HBr-covered AlN(101̄0) (4.3 HBr/nm², initially bare), removal of one surface atom as AlBr3(g), 0.93 nm² surface cell | r²SCAN+rVV10 (remark: not checked against measurements; an upper bound) | ΔE_rem (minimum over sites found, any ligands supplied by the surface) 7.49 eV
InAs (space group F-43m) doped with 6.6×10²⁰ cm⁻³ Se occupying 3.7% of the As sublattice, periodic doping, neutral charge state, lattice vectors held at pristine r2SCAN+rVV10 values, SOC off | LAK on r²SCAN geometries (remark: the same calculation in HSE06 missed its lab check; the sampled k-points may miss some valleys) | EF − EV 1.786 eV | upward shift of the absorption onset energy 1.317 eV | optical (conductivity) effective mass of electrons 0.258 m_e | Drude plasma frequency 1.88 eV